At the HSE level, HgCdNd2 (P4/mmm) (1 + 1 superlattice) (remark: doubtful: the cells may be in different spin or electronic states, so their differences needn't come from the stated change) shows a net spin moment of 1.92 Bohr magnetons per atom. According to BEEF-vdW, PtIrCo4Ti2 (P4/mmm) (1 + 1 superlattice) has an enthalpy of formation of -0.43 eV atom⁻¹. At the r²SCAN level, ZnPd4Sr2Ge3 (P-4m2) shows an enthalpy of formation of -0.71 eV atom⁻¹. At the AM05 level, Ta2AsP (Cm) shows a volume of 16.2 Å3/atom.